Simulation summary

TASK run on vacant O site near the amorphous SiO2/monolayer MoS2 interface, z = 5.5 Å into a-SiO2 (z = 0 at interface 2), bonding neighbors: 2 Si (remark: one site in one model; shallow levels aren't counted) finished: q (stable for all EF in the 1L-MoS2 gap) = 0.00 e
HISS run on O dangling bond (backed by three Hf) with Cl in place of the O near the interface of amorphous HfO2 on monolayer MoS2, depth in a-HfO2 = 2.0 Å, relative to interface 1 (remark: one site in one model; shallow levels aren't counted) finished: q (stable for all EF in the 1L-MoS2 gap) = 0.00 e